Calculated properties

Q: What does r2SCAN+rVV10//rev-vdW-DF2 give for Ru(CH3C(O)CHC(CH2)O) adsorbed on Ru(0001) (remark: the same calculation in rev-vdW-DF2 missed its lab check)?
A: The formation energy w.r.t. Ru(s) + CH4(g) + H2O(g) + H2(g) is 5.39 eV.